r2SCAN + Boltzmann transport with electron-phonon scattering gives Nb3Ir [Pm-3n] (remark: this method missed its lab check) a phonon contribution to the electrical resistivity at 295 K of 29.3 micro-ohm cm and an EMFP at 295 K (ρλ product / phonon-limited resistivity) of 4.75 nm.
r2SCAN+rVV10 gives Pt_Mo point defect in suspended monolayer 2H-MoSe2 (remark: such values missed their lab check) a (+1/+2) charge transition level above the VBM of -0.60 eV, a (+1/+2) charge transition level below the CBM of 2.17 eV, a (+2/+1) transition level referenced to vacuum of -6.18 eV, a (0/+1) charge transition level above the VBM of 0.21 eV, a (0/+1) charge transition level below the CBM of 1.36 eV and a (+1/0) transition level referenced to vacuum of -5.37 eV.
r2SCAN molecular dynamics gives the recoil ejection of SiF from the surface of hydrogen-terminated silicon (111) surface (one H per topmost atom) after replacing 7.8 hydrogen atoms per square nanometer with fluorine (kick along the outward normal to the group SiF as a whole, which has 3 Si-Si bonds to the surface and whose Si lies 1.61 Å below the highest atom, 1.15 nm² cell at 0 K, one trajectory after a recoil of 7.607 eV) a Δz(SiF, t = 114.76 fs) of 3.50 Å.
transition-state theory on r2SCAN+rVV10 gives the reaction [C2H5O]* + MoO2Cl2 → Cl* + [C2H5O]MoO2Cl at a full inhibitor layer of ethanol (bound by EtOH + OH* → C2H5O* + H2O; 3.4 per nm²) on W native oxide, modeled as a-WO3 with 4.1 OH/nm² (1.46 nm² cell, gas at 10 Pa) (remark: not checked against measurements; from a constrained structure, not a true saddle; one patch of a glass that a learned potential made; the products lie above the transition state; with estimated vibrations) a lg(A/s⁻¹) for the forward reaction of the adsorbed reactant, T = 400 °C of 13.2 and a log10 of the rate constant from the adsorbed state in s⁻¹ at 400 °C of -2.8.
DFT-LDA gives layered hexagonal (held flat) GaN with B on 25% of the cation sites (stress-free, one quasi-random Ga36B12N48 cell) (remark: the same calculation in HSE06 missed its lab check) a theoretical electronic band gap (counting any defect levels) of 2.27 eV.
RPBE//r2SCAN+rVV10 predicts that MoO2Cl2 adsorbed on bare TiN(100) (1.16 nm² cell) (remark: not checked against measurements) has a molecular adsorption energy (negative if bound) of -2.44 eV.
r2SCAN+rVV10 gives the etch step *AlI + *I → AlI2(g) (the Al is an adatom, and takes I from the terrace) on Al(111) with 0.9×10¹⁴ I/cm² on its terrace (1.10 nm² cell) (remark: not checked against measurements; the open-shell product is less sure; the saddle may be that of another motion) an overall activation barrier including product desorption (maximum energy increase from any state to a subsequent one) of 2.43 eV.
a mean-field microkinetic model on r2SCAN+rVV10//rev-vdW-DF2 (worse than guessing on published processes) predicts that the three-step RhCp(CO)2/NH3/H2 thermal ALD process for Rh on Rh(111) (doses: 10 Pa for 2 s then 100 Pa for 10 s then 100 Pa for 10 s, with 5 s purges) (remark: this model missed its lab check; the model has no sink for the precursor's carbon, so any that stays limits growth; the slab's lower magnetic state isn't used; self-limited growth) has a net Rh atom uptake per ALD cycle at 300 °C of 9.9 atoms/nm² and a net Rh atom uptake per ALD cycle at 400 °C of 6.3 atoms/nm².
HSE predicts that the Σ5 (210)[001] symmetric tilt grain boundary in diamond-cubic Ge (remark: not checked against measurements) has a separation energy of 2.01 J m-2.
rev-vdW-DF2//r2SCAN+rVV10 gives the reaction MoF6 → MoF5* + F* at a full inhibitor layer of ethanol (bound by EtOH + OH* → C2H5O* + H2O; 3.4 per nm²), less one molecule per cell, on amorphous SiO2 with 4.1 OH per 100 Å² of surface (1.45 nm² cell) (remark: not checked against measurements; one patch of a glass that a learned potential made; the slab has a lower form) a transition-state energy relative to the separated reactants of 0.67 eV and a barrier height measured from the adsorbed state of 0.94 eV.
harmonic transition-state theory on optB88-vdW//rev-vdW-DF2 gives H loss from CH3C(CH)CH2* to give CH3C(CH)CH* and H* on the Si-terminated (10-11) facet of hexagonal-phase MoSi2 (remark: the same calculation in rev-vdW-DF2 missed its lab check on barriers) a 200 °C forward rate constant, log10(k/s⁻¹) of 6.7, a 300 °C forward rate constant, log10(k/s⁻¹) of 7.8, a 400 °C forward rate constant, log10(k/s⁻¹) of 8.5 and a common logarithm of the rate constant of the back reaction in s⁻¹ per site, at 300 °C and unit coverages of 3.4.
r²SCAN predicts that an O atom (bonded to 1 Ga and 3 Zn; 3.88 Å from the defect) at interstitial H (charge -1; as a hydroxyl; nearest metals Zn at 2.3 Å, Zn at 2.4 Å, Ga at 2.4 Å, Zn at 2.7 Å and Zn at 2.9 Å) in amorphous oxide with a metal composition of In:Ga:Zn = 1:3:6 (remark: not checked against measurements; a learned potential made the glass; metals trap two of the electrons, and in HSE06 such forms are almost never as stable as charge +1; without the cell's charged background, about 0.2 eV higher per unit of positive charge; with the core hole its sign may differ) has an O 1s BE shift (initial state only) vs. mean O BE of the defect-free film of 0.42 eV and a ΔEB(O 1s, initial state) with respect to the same site in the defect-free cell of 0.18 eV.
ωB97M-V//ωB97X-D3(BJ) gives the H⁻ + HfF⁺ ion-pair channel of gas-phase HfHF under electron impact (remark: not checked against measurements; spin-contaminated) a minimum energy thermochemically required for the reaction at 0 K of 9.03 eV.
RPBE//rev-vdW-DF2 gives platinum adatoms on the (111) face of platinum (1.29 nm² cell) (remark: not checked against measurements; lies above a mixture of thinner and denser layers in rev-vdW-DF2) an average formation energy per adsorbate at a coverage of 2.3 nm⁻², relative to bulk Pt of 0.71 eV, an average formation energy per adsorbate at a coverage of 4.7 nm⁻², relative to bulk Pt of 0.56 eV, an average formation energy per adsorbate at a coverage of 7.0 nm⁻², relative to bulk Pt of 0.41 eV, an average formation energy per adsorbate at a coverage of 9.3 nm⁻², relative to bulk Pt of 0.29 eV and an average formation energy per adsorbate at a coverage of 11.7 nm⁻², relative to bulk Pt of 0.19 eV.
r²SCAN gives an In atom (bonded to 5 O at 2.05 to 2.17 Å) in amorphous In-Ga-Zn oxide (In:Ga:Zn = 2:1:1) (defect-free, quenched sample 1) (remark: such values missed their lab check, which had only other elements; a learned potential made the glass) a ¹¹⁵In quadrupolar coupling constant C_Q of 252 MHz and an electric field gradient asymmetry parameter of 0.87.
r2SCAN on r2SCAN+rVV10 geometries predicts that a C atom (bonded to 3 H and C; one of 12 alike) of gaseous tris(N,N'-diisopropylformamidinato)indium (In(iPr-fmd)3) (isolated molecule) has a Q_Bader of C (ground state) of -0.01 e, a Q_Bader of C (final state, incl. core-hole charge) of -1.09 e and an initial-state C 1s CLS range over like atoms (max − min) of 0.27 eV.
B2GP-PLYP-D3(BJ)//ωB97X-D3(BJ) gives dissociative electron attachment to gas-phase GeHBr2 yielding H⁻ and GeBr2 (remark: not checked against measurements) a minimum energy thermochemically required for the reaction at 0 K of 0.78 eV.
transition-state theory on HSE06-D3(BJ)//r2SCAN+rVV10 predicts that MoO2Cl2 adsorbed on a full inhibitor layer of aniline (bound by aniline + OH* → C6H6N* + H2O; 4.2 per nm²), less one molecule per cell, on amorphous HfO2 with 6.7 OH per 100 Å² of surface (1.19 nm² cell, gas at 10 Pa) (remark: not checked against measurements; one patch of a glass that a learned potential made; the adsorbed precursor has a lower state, perhaps behind a barrier; with estimated vibrations) has a log10 of the equilibrium fractional coverage of the molecular (non-dissociated) precursor state at 400 °C, ignoring its reactions of -4.6.
DD-r2SCAN gives Si-site Os (Os(Si)) in beta-silicon nitride (in its lowest form at each charge) (remark: not checked against measurements) a V_rel (q = -1, EF = VBM) of 7.9 Å³ and a relaxation volume (charge state -1, electron reservoir at the CBM) of 5.6 Å³.
HSE06 + transition-state theory with a kT/h prefactor gives a silicon dangling bond with one oxygen and two silicon neighbors close to the interface of a HfO2/SiO2 bilayer on Si(001) (model 2) (0.5 Å into the Si from interface 1, the upper (001) face of Si against SiO2, total charge 0, reaction: Si• + H2 → Si-H + H) (remark: one path at one site in one model; the released atom ends up bonded, not free; this method missed its lab check) a log₁₀ of the forward reaction rate (s⁻¹) including zero-point energy at 125 °C of 2.8, a log₁₀ of the forward reaction rate (s⁻¹) including zero-point energy at 400 °C of 7.2, a log10 of the reverse-reaction rate per second with zero-point vibrational energy correction, 125 °C of -8.5 and a log10 of the reverse-reaction rate per second with zero-point vibrational energy correction, 400 °C of 0.4.
rev-vdW-DF2 gives an adatom of H on free-standing monolayer phosphorene (remark: such values missed their lab check) a (0/+1) charge transition level above the VBM of 0.22 eV, a (0/+1) charge transition level below the CBM of 0.56 eV, a (+1/0) transition level referenced to vacuum of -4.93 eV, a (-1/0) charge transition level above the VBM of 0.84 eV, a (-1/0) charge transition level below the CBM of -0.06 eV and a (0/-1) transition level referenced to vacuum of -4.31 eV.
B2GP-PLYP-D3(BJ)//ωB97X-D3(BJ) predicts that the gas-phase dissociative ionization e⁻ + SiH3(OtBu) → SiH3 + OtBu⁺ (rearranged) + 2 e⁻ (remark: not checked against measurements) has a minimum energy thermochemically required for the reaction at 0 K of 10.58 eV.
optB88-vdW//rev-vdW-DF2 gives CHCHC adsorption on Ru/Si-terminated CsCl-type RuSi(110) (remark: the same calculation in rev-vdW-DF2 missed its lab check) an E_f (vs. CH4(g), H2(g)) of 3.79 eV.
r2SCAN+rVV10 predicts that free-standing monolayer h-BN with a four-atom hole (one N and its three neighbours) whose 6 rim atoms each carry one H, plus one adsorbed Pd atom (at the transition state for passing through) has a d⊥ from the sheet mid-plane of 0.00 Å, a Bader effective charge of Pd, positive for electron loss of 0.02 e, a Hirshfeld spin population of Pd, N↑ − N↓ of 0.00 μB, a total spin moment M_tot of 0 μB, a shortest Pd–H distance d_min of 2.00 Å and a shortest Pd–N distance d_min of 2.53 Å.
r2SCAN+rVV10 predicts that ferroelectric orthorhombic (Pca2_1) Hf0.5Zr0.5O2(111) sandwiched between short-circuited Ag(111) electrodes (6 cation planes thick, ordered alloy, fcc Ag strained to fit the film, abrupt single-domain model, polarization counted from cubic fluorite, at the interface that the polarization points away from) (remark: not checked against measurements; the electrode is strained by up to 6.6%; an electrode reconstructed) has a height of the first electrode layer above the film's outermost cations of 3.49 Å, a buckling of the interfacial electrode plane of 1.56 Å, a Bader charge per unit area of the electrode half nearer the interface of 0.90 e/nm², an average Bader charge of the film's outermost O atoms of -1.29 e and a greatest out-of-plane protrusion of the film's O atoms past its interfacial cation layer of 1.16 Å.
r²SCAN predicts that a W atom (bonded to 1 O at 2.04 Å and 8 W at 2.60 to 3.27 Å; in the electrode's outer plane that the polarization points towards) in a stack of orthorhombic Hf0.5Zr0.5O2 MIM structure with W(001) electrodes (remark: one small model of the interface) has a topological (Bader) charge of W in the ground state of 0.34 e.
GGA-PBEsol gives nitrogen interstitial at a screw dislocation with Burgers vector b = 1/2⟨111⟩ in tungsten (W) [Im-3m] (Burgers vector 1/2⟨111⟩, line along ⟨111⟩, one defect per 8.2 Å of line) a dNN(N) in the bulk of 1.92 Å and a Löwdin atomic charge on N (bulk) of -0.62 e.
r2SCAN+rVV10//rev-vdW-DF2 predicts that the reaction of 1 mol of MoCl5 gas with 5/6 mol of B2H6 gas yielding 1 mol of solid Mo, 5/3 mol of BCl3 gas and 5/2 mol of H2 gas (remark: this method missed its lab check, putting depositions too far uphill) has an electronic contribution to the reaction energy of -1.45 eV, a reaction free energy at 200 °C with each gas at 1 bar of -2.98 eV, a reaction free energy at 300 °C with each gas at 1 bar of -3.24 eV and a reaction free energy at 400 °C with each gas at 1 bar of -3.49 eV.
LAK on r2SCAN geometries predicts that an O atom (bonded to 1 In, 1 Ga and 1 Zn; 3.91 Å from the defect) (the lower in coupling of 2 such) at an O vacancy (charge +2; the missing O was bonded to 2 In and 1 Zn; nearest metals In at 2.2 Å, Zn at 2.5 Å, Ga at 2.9 Å, In at 3.4 Å and Zn at 3.5 Å) in amorphous InGaZnO4 cooled from the melt at 3 K/ps (remark: such values missed their lab check; a learned potential made the glass) has a nuclear quadrupole coupling constant C_Q of ¹⁷O of 4.47 MHz.
a collision-limit estimate on r2SCAN-D4//PBE0-D3(BJ) gives the gas-phase reaction Ti(tBu)4 → Ti(tBu)3 + tBu (remark: not checked against measurements) a log10 of the upper limit to the high-pressure-limit rate constant (s⁻¹) at 200 °C of 1.7, a log10 of the upper limit to the high-pressure-limit rate constant (s⁻¹) at 300 °C of 5.1 and a log10 of the upper limit to the high-pressure-limit rate constant (s⁻¹) at 400 °C of 7.5.
ωB97M-V//ωB97X-D3(BJ) gives gaseous V(SH) (name: (sulfanyl)vanadium) (remark: not checked against measurements; not a one-electron transition, so may not be a spectrum's first strong band) an EA_vert of 0.96 eV and a negative-ion vertical detachment energy of 1.08 eV.
r2SCAN+rVV10 predicts that the reaction Ru(tmm)(CO)3 → Ru(tmm)(CO)2* + CO (Ru(tmm)(CO)3 = tricarbonyl(trimethylenemethane)ruthenium) on OH/4H-SiC(0001) (one OH on every first-layer Si) (0.98 nm² cell) (remark: on the hexagonally stacked one of this polytype's two terraces) has a TS imaginary frequency (lower bound) of 29 cm-1 and a zero-point energy correction to the transition-state energy relative to the separated reactants of -0.03 eV.